V₃TaTe₈ [#166], 2D sheet, 2 layers; r2SCAN+D3(BJ) (remark: doubtful: the cells may differ in a second way, such as a distortion that only some of them made, so their differences needn't come from the stated change); cleavage energy: 0.31 J/m2
W₂NbS₃Te₃ [#8], 2D sheet, 1 layer; rVV10; cleavage energy: 0.43 J/m2
AgSCO₃F₃ [#148], 2D sheet, 2 layers; SevenNet-l3i5+D3(BJ) (machine-learned potential); cleavage energy: 0.13 J/m2
SnVHf₂Se₈ [#10], 2D sheet, 2 layers; r2SCAN+D3(BJ) (remark: not the ground state; doubtful); cleavage energy: 0.35 J/m2
nickel diselenide (NiSe₂) [#164], 2D sheet, 5 layers; optB86b-vdW; cleavage energy: 0.71 J/m2
CoNbTe₂ [#64], 2D sheet, 2 layers; r2SCAN+D3(BJ); cleavage energy: 0.51 J/m2
La₂GeI₂ [#166], 2D sheet, 1 layer; HSE06+D3; cleavage energy: 0.15 J/m2
ScPoBr [#59], 2D sheet, 1 layer; BEEF-vdW; cleavage energy: 0.17 J/m2
MoWS₃Se [#12], 2D sheet, 2 layers; rVV10; cleavage energy: 0.48 J/m2
HfSeH₂ [#166], 2D sheet, 2 layers; HSE06+D3; cleavage energy: 0.31 J/m2
Bi₅SbS₂Te₇ [#8], 2D sheet, 1 layer; MACE-MPA-0+D3(BJ) (machine-learned potential); cleavage energy: 0.44 J/m2
digallium pentatelluride (Ga₂Te₅) [#12], 2D sheet, 2 layers; rVV10; cleavage energy: 0.41 J/m2